Simulation summary

crystal  system  theory  remark  NQCC C_Q for ¹⁷O [MHz]
low-density amorphous InGaZnO4 (4.75 g/cm³)  O atom (bonded to 2 Ga and 1 Zn; to 1 In, 2 Ga and 1 Zn without the defect; 2.67 Å from the defect) at interstitial H (charge -1; as a hydroxyl; nearest metals Zn at 2.6 Å, In at 2.7 Å, Ga at 2.7 Å, Zn at 2.8 Å and Ga at 2.9 Å)  HSE06 on r2SCAN geometries  such values missed their lab check; a learned potential made the glass; metals trap two of the electrons, and in HSE06 such forms are almost never as stable as charge +1; includes a lasting rearrangement of the glass  3.55